According to transition-state theory with Eckart tunneling on ωB97M-V//ωB97X-D3(BJ), the reaction of Sn(CH3)2I2 with HI to form Sn(CH3)I3 and CH4 in the gas phase (remark: this method missed its lab check on rates) has a decadic logarithm of the reaction rate constant in cm³ per molecule per second at 100 °C in the high-pressure limit of -30.3, a decadic logarithm of the reaction rate constant in cm³ per molecule per second at 200 °C in the high-pressure limit of -26.9, a decadic logarithm of the reaction rate constant in cm³ per molecule per second at 300 °C in the high-pressure limit of -24.6 and a decadic logarithm of the reaction rate constant in cm³ per molecule per second at 400 °C in the high-pressure limit of -22.9.

At the DFT-HSE06 level, the complex formed by B substituting for Al and Hf substituting for Al in 2H-aluminum nitride (in its lowest form at each charge) (remark: the spin is unsure; not checked against measurements) shows a change in charged-state formation energy at EF = VBM, q = -1, hydrostatic ΔV/V = -1.5% of 105 meV, a change in charged-state formation energy at EF = VBM, q = -1, hydrostatic ΔV/V = +1.5% of -109 meV, a formation energy at -2% (001) biaxial strain relative to the unstrained crystal, charge state -1, Fermi level at the valence band maximum of 474 meV, a formation energy at +2% (001) biaxial strain relative to the unstrained crystal, charge state -1, Fermi level at the valence band maximum of -568 meV, a strain-induced shift in formation energy for the lowest-energy defect orientation, uniaxial stress along [100], -1% strain, q = -1, EF = E_VBM of 32 meV and a strain-induced shift in formation energy for the lowest-energy defect orientation, uniaxial stress along [100], +1% strain, q = -1, EF = E_VBM of -148 meV.

According to r2SCAN+rVV10//rev-vdW-DF2, the elementary step MoCl4* → MoCl3* + Cl* on Si-terminated MoSi2(112) (tetragonal phase) at an initial Cl* coverage of 8.1 nm⁻² (1.24 nm² cell) (remark: the same calculation in rev-vdW-DF2 missed its lab check on clean surfaces' barriers; the surface itself rearranges; the layer has a lower arrangement that the search missed; may include a further rebuilding of the surface; no saddle, and the path may rise further) has a peak energy of the proposed reaction pathway with respect to the adsorbed reactant of 2.09 eV.

At the harmonic transition-state theory on optB88-vdW//rev-vdW-DF2 level, the reaction Mo(CH3C(CH2)(CH3)N)((CH3)3CN)(N(CH3)2)2* → Mo((CH3)3CN)(N(CH3)2)2* + CH3C(CH2)(CH3)N* on Mo/N-terminated β-Mo2N(001) (remark: the same calculation in rev-vdW-DF2 missed its lab check on barriers) shows a log10 k_fwd (s⁻¹) at 200 °C of 0.6, a log10 k_fwd (s⁻¹) at 300 °C of 2.8, a log10 k_fwd (s⁻¹) at 400 °C of 4.3 and a log10 of the reverse rate constant in s⁻¹ at 300 °C, per site at unit coverages of 2.2.

According to PBEsol on r2SCAN geometries, interstitial Cd in CoSi2 (Fm-3m) (remark: not checked against measurements; it pushes an atom of Co off its site) has an E_sol(Cd) vs. bulk Cd of 3.10 eV.

At the r2SCAN+rVV10 level, an unsupported 6-cation-layer slab model of the rutile (P42/mnm) TiO2 (110) surface (2×1 cell, bare, doped with 1 La for Ti and 1 F for O per 38 Å² cell, dopants in the second cation layer) (remark: not checked against measurements) shows a mean bond-vector displacement upon doping in cation plane 1 from the face nearest the dopants of 0.42 Å, a mean bond-vector displacement upon doping in cation plane 2 from the face nearest the dopants of 0.50 Å, a mean bond-vector displacement upon doping in cation plane 3 from the face nearest the dopants of 0.08 Å, a mean bond-vector displacement upon doping in cation plane 4 from the face nearest the dopants of 0.04 Å, a mean bond-vector displacement upon doping in cation plane 5 from the face nearest the dopants of 0.02 Å and a mean bond-vector displacement upon doping in cation plane 6 from the face nearest the dopants of 0.01 Å.

At the HISS level, the complex formed by a Ge substitutional and the Cl interstitial in c-silicon (net spin 0 μB at charge +1 and 1 μB at charge 0) (remark: the pair isn't bound at some charges; such values missed their lab check) shows a vertical absorption energy for exciting an electron from the defect at charge 0 to the conduction band of 0.30 eV and an Eem for hole capture at q = 0 (vertical, if radiative) of 1.12 eV.

According to harmonic transition-state theory on rev-vdW-DF2, the fragmentation of surface-bound Ru(acac)(CO)2 into Ru(CO)2 and acac adsorbates on ruthenium (10-15) (acac: acetylacetonate) (remark: this method missed its lab check on barriers; the barrier may be too low, as DFT didn't follow the whole path) has a log10 k_fwd (s⁻¹) at 200 °C of 9.3, a log10 k_fwd (s⁻¹) at 300 °C of 9.9, a log10 k_fwd (s⁻¹) at 400 °C of 10.3 and a log10 of the reverse rate constant in s⁻¹ at 300 °C, per site at unit coverages of 5.4.

According to r2SCAN on HSE06 geometries, the complex formed by F substituting for O and an Y-site vacancy in cubic yttrium oxide (Ia-3) (charge -1, spin 1/2, on the Y site with 6 O at a mean 2.28 Å, about C1 symmetry, nucleus: O with 3 Y at 2.15 to 2.21 Å, 3.19 Å from the atom with the most spin) (remark: this charge is never the stable one; in a test radical the isotropic part was over 25% off the all-electron value) has an a_iso(¹⁷O) of -6.14 MHz and an A_dip(¹⁷O) (A∥ = A_iso + 2A_dip) of -6.94 MHz.

At the ωB97X-D3(BJ) level, the vapor-phase ligand metathesis of WO(CH3)F3 with Al(CH3)3 giving WO(CH3)2F2 and Al(CH3)2F shows an entropy change of the reaction at 298 K and 1 bar of 1.7 J/(mol K) and a zero-point vibrational energy contribution to the heat of reaction of 1.7 kJ mol⁻¹.

At the PBEsol ΔSCF on r2SCAN geometries level, the complex formed by Ta substituting for Hf and the H interstitial in ordered Hf0.5Zr0.5O2 (Pc) (polar orthorhombic phase, Hf and Zr in alternate (001) planes, charge -2, atom: O with 2 Zr at 2.16 to 2.29 Å, 1 Hf at 2.23 Å and 1 Ta at 2.27 Å, 2.3 Å from the defect) (remark: such values missed their lab check) shows an O 1s core-level shift relative to the same site in the perfect crystal of -0.54 eV and an O 1s binding energy minus its site-averaged value in the defect-free lattice of -0.31 eV.

At the DFT-PBEsol level, the band of the umbrella of CH3 bonded to N (mixed with the antisymmetric deformation of CH3 bonded to N; 8 modes per cell) at the reacting site after the step Hf(NMe2)4 → Hf(NMe2)3* + NMe2* on bare Ge(100), with buckled dimers (p(2×2)) (1.3 nm² cell) (remark: not checked against measurements; another conformer than in r2SCAN+rVV10; the product may have lower forms; rough, from few k-points) shows an IIR per cell (in-plane, x + y) of 290 km/mol.